{"formula": "NaCaP", "sg": "P6̄2m", "case": "(0001) facet", "xc": "r²SCAN", "remark": "perhaps lowered by a distortion", "E_surf [J m⁻²]": 0.83}
{"formula": "Li₂AuGa", "sg": "F4̄3m", "case": "(210) facet", "xc": "r²SCAN", "E_surf [J m⁻²]": 0.97}
{"formula": "perovskite CaHfO₃", "case": "(001) facet", "xc": "r2SCAN+rVV10", "E_surf [J m⁻²]": 1.62}
{"formula": "La₃Mg₇Ir₄", "sg": "C2/m", "case": "(112) facet", "xc": "r²SCAN", "E_surf [J m⁻²]": 1.02}
{"formula": "Mg3SnO", "sg": "Pm-3m", "case": "(100) surface", "xc": "r²SCAN", "E_surf [J m⁻²]": 1.06}
{"formula": "NbVCr", "sg": "Imma", "case": "(001) facet", "xc": "r²SCAN", "E_surf [J m⁻²]": 3.03}
{"formula": "MgMnCr₄O₈", "sg": "F4̄3m", "case": "(100) facet", "xc": "r2SCAN+U", "remark": "may be polar", "E_surf [J m⁻²]": 2.03}
{"formula": "CdBeS2", "sg": "I-42d", "case": "(110) surface", "xc": "r²SCAN", "E_surf [J m⁻²]": 0.54}
{"formula": "Sr₄Zr₃TiO₁₂", "sg": "P4/mmm", "case": "(100) facet", "xc": "r²SCAN", "remark": "perhaps lowered by a distortion", "E_surf [J m⁻²]": 1.13}
{"formula": "CrSF", "sg": "Pmmn", "case": "(001) facet", "xc": "r2SCAN+rVV10", "E_surf [J m⁻²]": 0.17}
{"formula": "CsCdIn3", "sg": "I4mm", "case": "(116) surface", "xc": "r2SCAN+rVV10", "E_surf [J m⁻²]": 0.57}
{"formula": "Cd4Te3S", "sg": "R3m", "case": "(11-23) surface", "xc": "r²SCAN", "E_surf [J m⁻²]": 0.34}
{"formula": "CaZnOSe", "sg": "P6₃mc", "case": "(112̄0) facet", "xc": "r²SCAN", "E_surf [J m⁻²]": 0.68}
{"formula": "Ti₆C₅", "sg": "P3̄m1", "case": "(0001) facet", "xc": "GGA-PBEsol", "E_surf [J m⁻²]": 1.87}
{"formula": "Y5CdTe4", "sg": "I4/m", "case": "(110) surface", "xc": "r2SCAN+rVV10", "E_surf [J m⁻²]": 0.77}
{"formula": "TiTa₃B₄", "sg": "Pmm2", "case": "(110) facet", "xc": "r²SCAN", "E_surf [J m⁻²]": 3.43}
{"formula": "Hf₂Ta₂Rh", "sg": "I4/mmm", "case": "(107) facet", "xc": "r²SCAN", "E_surf [J m⁻²]": 2.24}
{"formula": "Ho₃CrO₆", "sg": "R3̄", "case": "(0001) facet", "xc": "r²SCAN", "remark": "may be polar", "E_surf [J m⁻²]": 1.62}
{"formula": "Li3Ni4Cu", "sg": "Pmna", "case": "(001) surface", "xc": "r²SCAN", "E_surf [J m⁻²]": 1.18}
{"formula": "MgZnSnO₄", "sg": "P4₁22", "case": "(001) facet", "xc": "r²SCAN", "E_surf [J m⁻²]": 1.29}
{"formula": "HgCdSeS", "sg": "R3m", "case": "(11-20) surface", "xc": "r²SCAN", "E_surf [J m⁻²]": 0.29}
{"formula": "Nb5Te4", "sg": "I4/m", "case": "(120) surface", "xc": "r²SCAN", "remark": "perhaps lowered by a distortion", "E_surf [J m⁻²]": 0.40}
{"formula": "Li₂BaSi", "sg": "Pmmn", "case": "(111) facet", "xc": "r²SCAN", "E_surf [J m⁻²]": 0.57}
{"formula": "Hf₃Al₂", "sg": "P4₂/mnm", "case": "(110) facet", "xc": "r²SCAN", "E_surf [J m⁻²]": 2.08}
{"formula": "ScSe5", "sg": "Cmcm", "case": "(041) surface", "xc": "r2SCAN+D4", "E_surf [J m⁻²]": 0.18}
{"formula": "Zr2GeTe", "sg": "R3m", "case": "(01-15) surface", "xc": "r²SCAN", "E_surf [J m⁻²]": 0.96}
{"formula": "Sc₂Ni", "sg": "Fd3̄m", "case": "(331) facet, spin polarisation off", "xc": "r2SCAN+rVV10", "E_surf [J m⁻²]": 1.73}
{"formula": "Tl8S3Cl2", "sg": "C2/m", "case": "(31-1) surface", "xc": "r2SCAN+rVV10", "remark": "perhaps lowered by a distortion", "E_surf [J m⁻²]": 0.28}
{"formula": "Mg₂In₆Sn", "sg": "P1̄", "case": "(112̄) facet", "xc": "r²SCAN", "E_surf [J m⁻²]": 0.40}
{"formula": "Al₅Sb₃Te₃", "sg": "Pmm2", "case": "(110) facet", "xc": "r²SCAN", "E_surf [J m⁻²]": 0.58}
{"formula": "BiPtSe", "sg": "P2₁3", "case": "(211) facet", "xc": "r2SCAN+rVV10", "E_surf [J m⁻²]": 0.81}
{"formula": "AsIO₅", "sg": "C2/c", "case": "(201̄) facet", "xc": "r²SCAN", "E_surf [J m⁻²]": 0.13}